According to r2SCAN on HSE06 geometries, a substitutional Re dopant in c-silicon (charge +1, spin 1, about Td symmetry) has a total spin population on the Re atoms of 1.53 electrons and a total spin population on the Si atoms of 0.47 electrons.